Computed values

Crystal & Theory & Remark & Energy of the configuration with broken surface bonds relative to the lowest-energy intact one [eV] \\
\hline
Re_2 on θ-TaN(0001) terminated by 1 ML NH at the next N sites & DFT-PBEsol & an idealized termination; the same calculation in r2SCAN+rVV10 missed its lab check; reactions weren't searched for, so a lower one may exist & -3.61 \\
Fe5 adsorbed on single-layer 1T-PtSe$_{2}$ & r2SCAN+rVV10 & this method missed its lab check; reactions weren't searched for, so a lower one may exist & -6.59 \\
cluster of 6 Sb atoms on the 2×1-reconstructed Si(100) surface with one H adsorbed on each dimer atom & r2SCAN+rVV10 & this method missed its lab check; reactions weren't searched for, so a lower one may exist & -0.20 \\
Mn_2 on TiN(111):NH, with NH in all sites of the next N layer & r2SCAN+rVV10 & an idealized termination; this method missed its lab check; reactions weren't searched for, so a lower one may exist & -1.44 \\